Calculated properties

r2SCAN+rVV10//rev-vdW-DF2 predicts that the reaction CHCHCCH* + O* → CHCCHC* + OH* on the Rh(100) surface (remark: not checked against measurements) has a surface reaction energy ΔE, each adsorbate in its own cell of 0.06 eV.
r2SCAN on HSE06 geometries gives Os substituting for Sn in rutile tin dioxide (charge +3, spin 1/2, about D2h symmetry, nucleus: Sn with 6 O at 2.05 to 2.12 Å, 5.87 Å from the atom with the most spin, mean of 4 alike) a N↑ − N↓ in the atom's Voronoi cell of 0.001 electrons.
harmonic transition-state theory on rev-vdW-DF2 predicts that SiH$_{3}$CH$_{3}$(ads) → SiH$_{2}$CH$_{3}$(ads) + H(ads) on C54 TiSi$_{2}$(111) (Si termination, C$_{6}$H$_{6}$ precoverage 1.7 nm⁻²) (1.82 nm² cell) (remark: this method missed its lab check on clean surfaces' barriers; an adsorbed state may be short-lived) has a log10 of the rate constant of the forward reaction in s⁻¹ at 200 °C of 11.3, a log10 of the rate constant of the forward reaction in s⁻¹ at 300 °C of 11.5 and a log10 of the rate constant of the forward reaction in s⁻¹ at 400 °C of 11.7.
HSE06 gives Zn substituting for La in A-type lanthana (charge -2, spin 1/2, about Cs symmetry, nucleus: Zn with 3 O at 2.13 to 2.14 Å, part of the defect and with the most spin) (remark: this charge is never the stable one) a zinc-67 nuclear quadrupole coupling constant (NQCC) of 6.57 MHz, an asymmetry parameter of the electric-field-gradient (EFG) tensor of 0.10, a N↑ − N↓ in the atom's Voronoi cell of 0.477 electrons, a l = 0 projected spin population in the atom's PAW sphere of 0.188 electrons, a N$_{p}$↑ − N$_{p}$↓ in the atom's PAW sphere of 0.052 electrons and a d-projected spin magnetization within the atom's PAW sphere of -0.002 electrons.
HSE06 gives Co diffusing interstitially in magnesium oxide (MgO) (path: the lowest for long-range travel, charge +1) (remark: not checked against measurements) a migration barrier E$_{m}$ of 0.29 eV.
CCSD(T)//ωB97X-D3(BJ) predicts that the gas-phase dissociative electron attachment e⁻ + YH(NMe2)2 → YH(NMe2) + NMe2⁻ (remark: not checked against measurements) has an E$_{th}$ (thermochemical, 0 K) of 3.27 eV.
r2SCAN predicts that near-interface O vacancy in GeO$_{2}$/Ge(111) (2.3 Å into the amorphous GeO2 from interface 1, at a site bonded to 2 Ge) (remark: one site in one model; one charge is only metastable; the same calculation in HSE06 missed its lab check) has a +2/+1 trap level above the germanium valence band edge of -0.61 eV, a +2/0 trap level above the germanium valence band edge of -0.84 eV and a +1/0 trap level above the germanium valence band edge of -1.07 eV.
r2SCAN ΔSCF on r2SCAN+rVV10 geometries predicts that a surface O atom (bonded to 3 In, and to C of the adsorbate; 0.1 Å above the adsorbate-free surface's top heavy atom) beside intact adsorbed acetylacetone (enol) on bixbyite In$_{2}$O$_{3}$ exposing an adsorbate-free (111) plane (coverage 0.56 per nm²) (remark: at best metastable, as a reacted form is lower) has an O 1s core ionization energy (relative to the vacuum level of the surface with no adsorbate, calibrated using one experimental peak) of 536.05 eV, a ΔE$_{B}$(O 1s) relative to the substrate line of 1.11 eV, an O 1s initial-state shift vs. the substrate line of 0.50 eV and a final-state contribution to the O 1s core-level shift relative to the substrate peak of 0.61 eV.
binary-encounter-Bethe (BEB) theory on Hartree-Fock orbitals with an ωB97M-V threshold predicts that gaseous BMe(NEt2) (name: (diethylamido)(methyl)boron) (remark: this method missed its lab check) has a maximum total EI cross section of 17.7 Å².
HSE06 predicts that a Hf atom (bonded to 6 O at 1.96 to 2.82 Å and 1 H at 1.98 Å; bonded to the added H; 1.3 Å into the orthorhombic Hf0.5Zr0.5O2 from the interface) at an O vacancy with added H (charge +1; 0.4 Å into the orthorhombic Hf0.5Zr0.5O2 from the interface) in a stack of orthorhombic Hf0.5Zr0.5O2(100) on amorphous SiO2 (remark: one small model of the interface; the alloy is an ordered stand-in; includes a wider rearrangement of the stack) has a ground-state Hf partial charge from intrinsic atomic orbitals of 1.51 e.
r2SCAN predicts that vacancy-mediated La diffusion in nickel monoaluminide (NiAl) [No. 221] (on Ni's site, paired with a vacancy of Ni) (remark: not checked against measurements; activation energies built on it missed their lab check) has a 3D migration barrier of 2.78 eV and an E$_{saddle}$,max (solute hops) − E$_{min}$ (solute–vacancy pair) of 2.78 eV.
r2SCAN with half a core hole gives an O atom (neighbours Ga at 1.92 Å (which has 5 O), In at 2.17 Å (6 O), In at 2.20 Å (5 O), In at 2.32 Å (5 O)) in In-Ga-Zn oxide (amorphous, 3:2:1 metal atomic ratio) (defect-free, quenched sample 1, 1 eV broadening, energy scale calibrated to ZnO's measured peak) (remark: not checked against measurements; a learned potential made the glass) an O K-edge XANES peak height (absolute cross section, peak 1 of 3) of 1.31 Mb, a maximum cross-section σ$_{max}$ of O K-edge absorption peak 2 of 3 of 0.94 Mb and a σ$_{abs}$ at the 3rd of 3 O K-edge peaks of 0.78 Mb.
DD-r2SCAN gives C on Al's site next to a vacancy of O in alpha-Al2O3 [R-3c] (net spin 1 μB at charge +2 and 0 μB at charge +1) (remark: one charge is never the lowest (negative U)) a double donor level (2+/+) above E$_{v}$ of 3.83 eV and a double donor level (2+/+) below E$_{c}$ of 6.32 eV.
BEEF-vdW on rev-vdW-DF2 geometries predicts that an ordered monolayer of the thiol C18H38S (R-SH → RS* + ½ H2, R = octadecyl) on bare Nb(110) surface (remark: not checked against measurements; a small difference, which magnifies errors) has a differential reaction energy per molecule from 3.72 to 4.34 molecules/nm² (negative = favorable) of -3.9 eV and a differential reaction energy per molecule from 4.34 to 5.21 molecules/nm² (negative = favorable) of -1.8 eV.
TASK on r2SCAN geometries gives AlN (P63mc) with C on 1.39% of the Al sites (6.7×10²⁰ cm⁻³) (periodic array of neutral dopants, at the undoped r2SCAN lattice, site symmetry m, no spin-orbit coupling) (remark: not checked against measurements; another form is close in energy, and other methods may prefer it) a host-core-aligned shift of the valence band maximum (VBM) with doping of 0.040 eV, a band-unfolding weight of the VBM state of 82 %, a C-projected weight of the valence-band edge of 0.0 %, a difference in valence band edge energy between spin channels (minority minus majority) of 0.004 eV, a host-core-aligned shift of the conduction band minimum (CBM) with doping of -0.152 eV and a spectral weight P$_{Km}$(k) of the conduction band edge state of 66 %.
r2SCAN+rVV10 predicts that one Se atom on free-standing graphene with a six-atom hole (one ring) whose 6 rim atoms are replaced by O (at the transition state for passing through) has a highest harmonic normal-mode frequency of the guest with all host atoms fixed of 110 cm-1 and a 2nd highest harmonic wavenumber of the guest with the sheet frozen of 109 cm-1.
PBEsol ΔSCF on r2SCAN+rVV10 geometries gives a C atom (in C12H29N3Ta; bonded to 2 H, N and C; one of 4 alike) of the adsorbed product of the step O-H* + Ta(NtBu)(NEt2)3 → O-Ta(NtBu)(NEt2)2* + HNEt2 on hydroxylated ($\bar{1}$11) surface of monoclinic ZrO$_{2}$ with 4.5 bridging OH groups per nm² (coverage 0.75 per nm²) (remark: not checked against measurements; the product may have lower forms) a core-level C 1s binding-energy shift (relative to C bonded to 2 H, N and C in gaseous Ta(NtBu)(NEt2)3, a mean over 6 such atoms) of -0.72 eV.
PBE0-D3(BJ)/SMD//B3LYP-D4 predicts that the aqueous cleavage of the Ge-H bond of GeH2(GeH3)-H (a cluster model of germanium) by HF with H3O⁺ (3 further explicit waters, etchant at 1 mol/L, its parts already together, direct path with no adduct) (remark: this method missed its lab check; ωB97M-V's barriers for Ge and SiGe are far above those from measured etch rates) has a free energy of activation ΔG$_{act}$ (25 °C, max. rise from reactants or any prior minimum) of 130.0 kJ mol⁻¹ and a log10 of the reaction rate per bond in 1/s from the Eyring equation at 25 °C with the preassociated etchant complex at 1 M of -10.0.
r2SCAN gives As at the Σ7 (321)/[$\bar{1}$11] symmetric tilt GB in bcc Mo (substituting for Mo 0.8 Å from the boundary plane, one solute atom per 0.93 nm²) (remark: this method missed its lab check) an E$_{seg}$ relative to a substitutional site in bulk Mo (negative if bound) of -0.65 eV.
r2SCAN+rVV10 gives the removal of one surface atom as SiF(g) on initially bare Si(111)-(2×2) adatom–rest-atom surface after adsorption of 0.7 HF per nm² (1.53 nm² cell) (remark: not checked against measurements; a rebuilt layer, which a real surface needn't reach; an upper bound) an energy required for removal at the least strongly held site found, any ligands being taken from the surface of 6.27 eV.
r2SCAN+rVV10 with HSE06 band edges predicts that Ge substituting for Cd in ordered Mg$_{0.75}$Cd$_{0.25}$Te [No. 215] (an ordered alloy, in the growth that favours it most, with chemical potentials relative to the elements of 0 eV for Ge and -0.9 eV for Cd) (remark: not checked against measurements) has a formation energy in the +2 charge state with the Fermi level at the valence band maximum of -0.74 eV, a formation energy in the +1 charge state with the Fermi level at the valence band maximum of -0.15 eV, a formation energy in the 0 charge state with the Fermi level at the valence band maximum of 0.93 eV, a formation energy in the -1 charge state with the Fermi level at the valence band maximum of 3.82 eV, a formation energy in the -2 charge state with the Fermi level at the valence band maximum of 7.04 eV and a formation energy (E$_{F}$ = E$_{g}$/2) of 0.93 eV.
rev-vdW-DF2 gives the reaction 3 TiSi(s) + SiH3CH3(g) → 2 TiSi2(s) + TiC(s) + 3 H2(g) (remark: not checked against measurements) an electronic reaction energy ΔE$_{r}$ of -0.01 eV, a free energy change of the reaction at 200 °C, 1 bar of each gas of -1.32 eV, a free energy change of the reaction at 300 °C, 1 bar of each gas of -1.52 eV and a free energy change of the reaction at 400 °C, 1 bar of each gas of -1.72 eV.
ωB97X-D3(BJ) gives the gas-phase protolysis NbH3Cp2 + N2H4 → NbH3(NH2NH)Cp + CpH a ΔS of reaction at 1 bar and 298 K of 26.0 J/(mol K) and a ΔZPE of reaction of -8.3 kJ mol⁻¹.
r2SCAN+rVV10 + harmonic transition-state theory on rescaled r2SCAN geometries and vibrations gives Br diffusing interstitially in rhodium silicide (RhSi) [No. 62] (at rest Br takes a site of Si and pushes that atom out, in the fastest direction, along [010], under 1 bar of Br2, as if the solution stayed dilute and no compound formed) (remark: not checked against measurements; the lowest interstitial has a host atom off its site, which may take a high barrier to reach; the small cell strains the interstitial, raising its energy; the small cell strains the saddle, raising its energy; a lower path may have been missed) a log₁₀[Φ/(atoms m⁻¹ s⁻¹)] at 100 °C of -87.0, a log₁₀[Φ/(atoms m⁻¹ s⁻¹)] at 400 °C of -40.4 and a log₁₀[Φ/(atoms m⁻¹ s⁻¹)] at 800 °C of -18.8.
RPBE on r2SCAN+rVV10 geometries predicts that a short-circuited Mo(110)/wurtzite Al$_{0.67}$Sc$_{0.33}$N(0001)/Mo(110) capacitor (8 cation planes thick, ordered alloy with zigzag chains of the rarer cation, bcc Mo strained to fit the film, single domain, with Y in place of all the outermost cations at its top interface, polarized toward the top interface) (remark: not checked against measurements; an interface reacted) has an E$_{⊥}$ in the film (normal to the film plane, negative if opposing P) of 3.5 MV/cm.
PBEsol on rescaled r2SCAN geometries predicts that a single C atom inserted into amorphous Ti$_{35}$Si$_{22}$N$_{43}$ (in one cell, at the highest saddle of the easiest endless path, with nearby atoms Si 1.77, Ti 1.94, Ti 1.98 Å away, without zero-point energy) (remark: not checked against measurements; for H in metallic glasses such barriers are mostly above the measured ones; a learned potential made the glass) has a permeation barrier per C atom with respect to diamond of 3.11 eV.
r2SCAN predicts that an O atom (bonded to 1 In and 3 Zn; 3.76 Å from the defect) at an O vacancy (charge +2; the missing O was bonded to 1 In and 3 Zn; nearest metals Zn at 1.8 Å, Zn at 2.0 Å, In at 2.7 Å, Zn at 2.7 Å and In at 3.3 Å) in amorphous In-Zn oxide (In:Zn = 2:1) (remark: such values missed their lab check; a learned potential made the glass) has a ¹⁷O quadrupole coupling constant (C_Q) of 2.53 MHz and an EFG tensor asymmetry of 0.74.
PBEsol ΔSCF on HSE06 geometries predicts that a Si atom (bonded to 4 Si at 2.33 to 2.37 Å; 3.3 Å from the defect's centre; 7.0 Å into the Si from the interface) at interstitial H (charge +1; 9.0 Å into the Si from the interface) in a stack of SiO2 on Si(111) (remark: atoms' shifts narrowly missed their lab check; one small model of the interface; the frozen core made Si's shifts 12% too large in test molecules) has a BE(Si 2p) − mean BE(Si 2p inside defect-free Si) of 0.42 eV, an initial-state Si 2p CLS vs. the mean line of the defect-free Si interior of 0.42 eV and a final-state contribution to the Si 2p core-level shift relative to the mean line inside defect-free Si of 0.00 eV.
r2SCAN on HSE06 geometries gives a B-on-N antisite in c-boron nitride (charge +3, spin 1/2, about C1 symmetry, nucleus: B with 4 N at 1.53 to 1.61 Å, 2.32 Å from the atom with the most spin) (remark: this charge is never the stable one) a boron-11 quadrupole coupling constant (QCC) of 1.18 MHz and a N↑ − N↓ in the atom's Voronoi cell of 0.011 electrons.
RPBE//r2SCAN+rVV10 gives the reaction F(g) → F(surface) on F adsorbed on clean W(100), coverage 5.0 nm⁻² (0.80 nm² cell) (remark: r2SCAN+rVV10 missed its lab check; r2SCAN+rVV10's magnetism here may be an artefact) an average ΔE of reaction over the coverage range from zero to the present coverage of -5.29 eV.
optB86b-vdW gives a 3-layer stack of α-In2Se3-type Ga2Se3 (fourfold side up) in AcBbA BaCcB CbAaC stacking (sites lettered from the bottom, anions in capitals) (remark: not checked against measurements; rough, as the gap is nearly or fully closed; sensitive to the choice of valence shells) an E$_{b}$ per interface of 20.15 meV/Å^2.
r2SCAN on r2SCAN+rVV10 geometries predicts that a surface Hf atom (bonded to 6 O; 1.7 Å below the adsorbate-free surface's top heavy atom) beside intact adsorbed O3 on aminated (001) surface of monoclinic HfO$_{2}$ with 3.8 bridging NH$_{2}$ and 3.8 bridging OH groups per nm² (coverage 0.95 per nm²) (remark: the surface is metastable, as it has a lower form; at best metastable, as a reacted form is lower; a bond of the surface opens) has a net Bader charge of the hafnium atom in the ground state of 2.61 e and a final-state Bader charge of Hf, including the core-hole charge of 2.74 e.